Computed values

DFT-LDA gives intermetallic Ni2CuGa (space group I-4m2) (on the lattice of Ni2CuAl) a total magnetic moment per atom of 0.00 μB/atom.
HSE06 hybrid DFT gives Cd6SeS3Te2 (space group C2) a formation energy from the elements of -0.69 eV/atom.
rVV10 predicts that Sn3STe5 (space group P3m1) (remark: without LO-TO splitting) has a maximum zone-center phonon frequency (no LO-TO splitting) of 161 cm-1.
optB86b-vdW gives indium tin oxide (In4SnO8) (space group C2/m) (remark: doubtful: it includes the strain energy of another functional's geometry) a formation energy from the elements of -1.70 eV/atom.
RPA@r2SCAN predicts that Ti2N2O (space group C2/m) has a formation energy from the elements of -1.90 eV/atom.
BEEF-vdW predicts that CsCl-type RhIn (space group Pm-3m) (-3% biaxial strain in the (001) plane) has a density of states within about 0.2 eV of the Fermi energy of 0.342 states/eV per atom, a mean Fermi velocity ⟨vF⟩ of 6.709 10⁵ m/s and an average in-plane stress (σxx + σyy)/2 (tensile > 0) of -1.045 GPa.
DFT (PBEsol) gives HfZrRu2Bi2 (space group P-4m2) a density of states within about 0.2 eV of the Fermi energy of 1.275 states/eV per atom, a shear modulus (VRH average) of 37.77 GPa, a modulus of elasticity (Hill average) of 103.8 GPa, an elastic stiffness constant C11 of 185.5 GPa, an elastic stiffness constant C12 of 126.8 GPa and an elastic stiffness constant C13 of 102.1 GPa.
r2SCAN meta-GGA predicts that LaMoN3 (space group Pmc21) (+0.8% uniaxial strain along [010]) has a total (electronic + ionic) dielectric constant of 78.1.